Simulation summary

| compound | symmetry | system | functional | remark | HSE06 donor ionization energy [eV] | distance of the deepest charge transition level from the closer band edge, calculated with HSE06 [eV] |
|---|---|---|---|---|---|---|
| rhombohedral ordered ZnTe0.5Se0.5 | #160 | bromine-on-tellurium substitution | a hydrogen-like model (on r2SCAN's band mass) | a hydrogen-like estimate | 0.02 | 0.02 |
| monoclinic Cd3Te2Se | #9 | lutetium-on-cadmium substitution | a hydrogen-like model (on r2SCAN+rVV10's band mass) | a hydrogen-like estimate | 0.01 | 0.01 |